{"formula": "Hf3Se4Te2", "sg": "P-3m1", "xc": "rev-vdW-DF2", "DOS within ~0.2 eV of EF [states/eV per atom]": 0.188}
{"formula": "SrNiAuZn intermetallic", "sg": "R3m", "case": "at the lattice parameters of SrNiCuZn", "xc": "HSE06 hybrid DFT", "DOS within ~0.2 eV of EF [states/eV per atom]": 0.324, "average band velocity magnitude at EF [10⁵ m/s]": 7.145}
{"formula": "WTiSiC3", "sg": "P3m1", "xc": "DFT (PBEsol)", "DOS within ~0.2 eV of EF [states/eV per atom]": 0.378, "C11 [GPa]": 342.0, "C12 [GPa]": 145.9, "C13 [GPa]": 131.8, "C33 [GPa]": 400.8, "C44 [GPa]": -3.80}
{"formula": "hafnium zirconium vanadium nitride Hf2ZrVN2", "sg": "Pm", "case": "at the lattice parameters of Hf2TiVN2", "xc": "r2SCAN meta-GGA", "DOS within ~0.2 eV of EF [states/eV per atom]": 0.387, "direction-averaged ωp [eV]": 3.186, "direction-averaged ρλ [10⁻¹⁶ Ω m²]": 18.71}
{"formula": "ordered RhCd0.5Hg1.5", "sg": "Cmmm", "case": "+3% [010] uniaxial strain, lateral dimensions fixed", "xc": "r2SCAN meta-GGA", "DOS within ~0.2 eV of EF [states/eV per atom]": 0.372, "strain energy per atom [meV per atom]": 6.806, "uniaxial stress (tension positive) [GPa]": 3.853}
{"formula": "CsCl-type RuAl", "case": "under uniaxial strain of -2.4% in the [001] direction", "xc": "TASK", "DOS within ~0.2 eV of EF [states/eV per atom]": 0.699, "average band velocity magnitude at EF [10⁵ m/s]": 6.278, "direction-averaged ωp [eV]": 8.385, "Drude plasma frequency for light polarized in the basal plane [eV]": 8.335, "ħω_p,c [eV]": 8.486, "direction-averaged ρλ [10⁻¹⁶ Ω m²]": 5.530}
{"formula": "WMn2Pt intermetallic", "sg": "P4/mmm", "case": "under uniaxial strain of -0.8% in the [110] direction", "xc": "DFT-LDA", "DOS within ~0.2 eV of EF [states/eV per atom]": 0.951, "average band velocity magnitude at EF [10⁵ m/s]": 3.384, "electron spin polarization in an energy window around EF [%]": -9.04, "largest atomic spin magnetic moment [μB]": 0.770, "strain energy per atom [meV per atom]": 1.169, "uniaxial stress (tension positive) [GPa]": -3.558}
{"formula": "Zr2AgZn intermetallic", "sg": "P4/mmm", "xc": "r2SCAN+SOC", "DOS within ~0.2 eV of EF [states/eV per atom]": 0.904, "average band velocity magnitude at EF [10⁵ m/s]": 3.514}
{"formula": "MgAu2ZnGa", "sg": "P3m1", "xc": "optB88-vdW", "DOS within ~0.2 eV of EF [states/eV per atom]": 0.245}
{"formula": "calcium copper oxide Ca2CuO3", "sg": "Immm", "xc": "MS-B86bl", "DOS within ~0.2 eV of EF [states/eV per atom]": 0.118}
{"formula": "Cu3AsS4", "sg": "P-43m", "case": "under uniaxial strain of -2% in the [110] direction", "xc": "WC", "DOS within ~0.2 eV of EF [states/eV per atom]": 0.337}
{"formula": "mercury scandium gold silicide HgScAu2Si2", "sg": "P-6m2", "case": "+4.5% (0001) biaxial strain", "xc": "HLE17", "DOS within ~0.2 eV of EF [states/eV per atom]": 0.322}
{"formula": "RhNiAg4 intermetallic", "sg": "Pmmm", "case": "at the lattice parameters of RhPdAg4", "xc": "r2SCAN meta-GGA", "DOS within ~0.2 eV of EF [states/eV per atom]": 0.690, "largest atomic spin magnetic moment [μB]": 0.759}
{"formula": "TiNbAu intermetallic", "sg": "P4/nmm", "xc": "MS1", "DOS within ~0.2 eV of EF [states/eV per atom]": 0.842}
{"formula": "AlCoIrNi", "sg": "Pmmm", "xc": "MS-PBEl", "DOS within ~0.2 eV of EF [states/eV per atom]": 0.689, "average band velocity magnitude at EF [10⁵ m/s]": 3.728, "electron spin polarization in an energy window around EF [%]": -13.57, "largest atomic spin magnetic moment [μB]": 1.641}
{"formula": "Ni3In", "sg": "P63/mmc", "case": "-2.4% uniaxial strain along [1-100]", "xc": "rev-vdW-DF2", "DOS within ~0.2 eV of EF [states/eV per atom]": 1.138, "electron spin polarization in an energy window around EF [%]": -38.05, "largest atomic spin magnetic moment [μB]": 0.192}
{"formula": "HfTiZn4", "sg": "Pmmm", "xc": "HSE06 hybrid DFT", "DOS within ~0.2 eV of EF [states/eV per atom]": 0.500}
{"formula": "Mo2CuNi", "sg": "Pmm2", "case": "on the lattice of Mo2IrNi", "xc": "HISS", "DOS within ~0.2 eV of EF [states/eV per atom]": 0.438, "average band velocity magnitude at EF [10⁵ m/s]": 4.925}
{"formula": "NbMoPd intermetallic", "sg": "P4/nmm", "case": "-1% (001) biaxial strain", "xc": "HSE06 hybrid DFT", "DOS within ~0.2 eV of EF [states/eV per atom]": 0.477, "strain energy per atom [meV per atom]": 3.476, "half-trace of the in-plane stress tensor (compression negative) [GPa]": -3.538}
{"formula": "nickel zinc germanide Ni2Zn2Ge", "sg": "P-3m1", "xc": "HSEsol", "remark": "doubtful: the average over energy may be far from the value at the Fermi level itself, and can even change the other way", "DOS within ~0.2 eV of EF [states/eV per atom]": 0.326}
{"formula": "hafnium tantalum titanium nitride Hf2TaTiN2", "sg": "Amm2", "xc": "DFT-LDA", "DOS within ~0.2 eV of EF [states/eV per atom]": 0.422}
{"formula": "CoSiN2", "sg": "P63/mmc", "case": "on the lattice of CoCN2", "xc": "DFT-LDA", "DOS within ~0.2 eV of EF [states/eV per atom]": 0.733}
{"formula": "Ta2CrRu intermetallic", "sg": "Fm-3m", "xc": "DFT (PBEsol)", "DOS within ~0.2 eV of EF [states/eV per atom]": 0.305, "average band velocity magnitude at EF [10⁵ m/s]": 4.727, "Voigt–Reuss–Hill shear modulus [GPa]": 112.9, "Young's modulus (Voigt–Reuss–Hill average) [GPa]": 296.4, "C11 [GPa]": 488.8, "C12 [GPa]": 152.2}
{"formula": "TaNb2Mo3 intermetallic", "sg": "Cmmm", "xc": "r2SCAN+D3(BJ)+SOC", "DOS within ~0.2 eV of EF [states/eV per atom]": 0.644}